TiMo4Ga2 in P2/m; DFT (r2SCAN); ΔEf: -0.24 eV atom⁻¹